We ran DD-r2SCANH with spin-orbit coupling on MgZrSb2O8 (Immm) and found that its calculated electronic band gap is 4.75 eV.
We ran DD-r2SCANH with spin-orbit coupling on GaSbSeS2 (Cmc2_1) and found that its calculated electronic band gap is 2.26 eV.
When Pb4Hf3TiO12 (Pc) is calculated with DD-r2SCANH with spin-orbit coupling, the calculated electronic band gap is 4.17 eV.
We ran DFT (r2SCAN) on Ba3Bi4O12 (Im-3m) and found that its calculated electronic band gap is 0.00 eV.
We ran r2SCAN+rVV10 on KInTe2 (I4/mcm) and found that its calculated electronic band gap is 1.29 eV.
We ran hybrid DFT (HSE06) on CdIn2SnN4 (Pmn2_1) and found that its calculated electronic band gap is 0.78 eV.
When Re6RuOs (P-6m2) is calculated with DFT (r2SCAN), the calculated electronic band gap is 0.00 eV.
When ordered Ga0.75Al0.25N (Pmn2_1) is calculated with hybrid DFT (HSE06), the calculated electronic band gap is 3.82 eV. Measurements on Ga0.75Al0.25N (alloy) find an optical gap of 4.2 eV (film, nanostructure, 10 K, approximate absorption edge, waveguide layer in GaN quantum dot heterostructure, photoluminescence excitation).
We ran HSEsol on Ir2Si3Te (P2_1) and found that its calculated electronic band gap is 0.00 eV.
When ordered Cd0.5Zn0.5O (Pmc2_1) is calculated with hybrid DFT (HSE06), the calculated electronic band gap is 1.65 eV.
When Ti5B4C3 (P-3m1) is calculated with DFT (r2SCAN), the calculated electronic band gap is 0.00 eV.
When CaZn3O4 (Pmn21) is calculated with hybrid DFT (HSE06), the calculated electronic band gap is 3.05 eV.
When SiSe2 (I-4) is calculated with hybrid DFT (HSE06), the calculated electronic band gap is 3.32 eV. In the lab, SiSe2 (phase not stated) shows a band gap of 2.4 eV.
When zirconium(IV) nitride (Zr3N4) (Fd-3m) is calculated with hybrid DFT (HSE06), the calculated electronic band gap is 1.57 eV. In experiments on Zr3N4 (cubic (c-Zr3N4), I-43d), the band gap is 1.6 eV.
When Rb2PdP2 (Cmcm) is calculated with r2SCAN+rVV10, the calculated electronic band gap is 1.15 eV.
When CaAl2CO2 (P-3m1) is calculated with DD-r2SCANH, the calculated electronic band gap is 4.45 eV.